{"compound": "Si: silicon with 2 B and 1 N added, and 2 Si removed, in charge state −1, structure b4ac69", "method": "PBEsol", "energy from the start [eV]": -0.34}
{"compound": "LuYCu4", "space_group": "Imm2", "method": "r2SCAN", "energy of formation [eV per atom]": -0.3}
{"compound": "+0.4%-strained InSb", "method": "golden rule on k·p from HSE with spin-orbit coupling, exact exchange interpolated by composition", "radiative coefficient B [10⁻¹⁰ cm³/s]": 0.320}
{"compound": "CdGe2I6", "space_group": "P-31m", "method": "r²SCAN+D4", "energy of formation [eV per atom]": -0.4}
{"compound": "MgO: MgO with 3 N added, in charge state +1, structure 22235b", "method": "PBEsol", "energy from the start [eV]": 1.97}
{"compound": "YNi4Cu(10-10) slab", "space_group": "P-6m2", "method": "RPBE", "adsorption energy of whole N2 in RPBE [eV]": -0.98}
{"compound": "ThCr2Si2-type BaRu2As2", "space_group": "I4/mmm", "system": "no spin", "method": "r2SCAN", "energy of formation [eV per atom]": -0.8}
{"compound": "NaLiB4O7", "space_group": "Fdd2", "system": "element: Na", "method": "r2SCAN", "binding energy of the loosest Na atom [eV]": 5.25, "voltage for the loosest Na atom [V]": 5.25, "volume that the loosest Na atom takes up [Å³]": -8.6, "change of the cell's net moment with one Na atom removed [μB]": 1, "voltage at which the first Na leaves [V]": 5.25}
{"compound": "NdNiSn2", "space_group": "Cmcm", "method": "r2SCAN", "remark": "4f levels left out", "calculated band gap [eV]": 0.0}
{"compound": "Bi2ThO4Se", "space_group": "P4/mmm", "method": "r²SCAN+D4", "volume [Å³ per atom]": 17}
{"compound": "NV⁻ in 3C-SiC with back Sn+Sn+Sn at (+0.1, +0.1, −1)% strain", "method": "r²SCAN energies of spin-polarised determinants", "zero-spin state above the triplet [eV]": 0.17}
{"compound": "cubic CsLiMoO4", "method": "r2SCAN", "volume [Å³ per atom]": 21}
{"compound": "SrPd3S4", "space_group": "Pm-3n", "method": "r²SCAN+rVV10", "density [g/cm³]": 5.87, "cohesive energy [eV/atom]": 4.38, "states at Fermi level [per eV per atom]": 0.054}
{"compound": "Y5Ni2Sb", "space_group": "I4/mcm", "method": "r2SCAN", "energy of formation [eV per atom]": -0.6}
{"compound": "SrCoN(110) slab", "space_group": "Cmcm", "method": "PET-MAD", "transition-state energy for splitting NH3 by a learned potential, which relaxed the structures [eV]": -0.31, "adsorption energy of whole NH3 by a learned potential, which relaxed the structures [eV]": -0.82, "energy of NH3's fragments side by side by a learned potential, which relaxed the structures [eV]": -0.53}
{"compound": "SrCa3O4", "space_group": "Cmmm", "method": "r²SCAN+rVV10", "hole self-trapping energy [eV]": 0.30, "depth of the self-trapped hole's level [eV]": 1.11}
{"compound": "KIr2As2", "space_group": "I4/mmm", "system": "(001) surface", "method": "r2SCAN", "surface energy [J/m²]": 0.3}
{"compound": "Sc4C2PI", "space_group": "R3m", "method": "r²SCAN+rVV10", "density [g/cm³]": 4.28, "energy above competing phases [meV/atom]": 137, "cohesive energy [eV/atom]": 5.61}
{"compound": "Al2SnSe4", "space_group": "C2", "method": "vdW-DF-cx", "net moment [μB per atom]": 0.0}
{"compound": "BaTh2Pt3", "space_group": "Cmcm", "method": "PBE", "net moment [μB per atom]": 0.0}
{"compound": "NbAs(10-10) slab", "space_group": "P-6m2", "method": "r²SCAN+rVV10", "surface energy [J/m²]": 2.4}
{"compound": "ScGeTaO6", "space_group": "P312", "method": "a learned potential, which relaxed it where DFT didn't", "volume, as a learned potential alone relaxes it [Å³ per atom]": 10.97, "formation energy, as a learned potential alone relaxes it [eV per atom]": -2.924, "energy above rivals, as a learned potential alone relaxes it [meV per atom]": 103}
{"compound": "BaAuBi", "space_group": "P4/nmm", "method": "r²SCAN+rVV10", "net moment [μB per atom]": 0.0}
{"compound": "LiCd7PdRh15O32", "space_group": "Cm", "method": "r2SCAN", "volume [Å³ per atom]": 12}